formula; symmetry; functional; bulk modulus [GPa]
Pd2AgCu3; Fddd; MACE-MPA-0 (machine-learned potential); 131
Co4Pt5Zn; P4/mmm; LDA; 263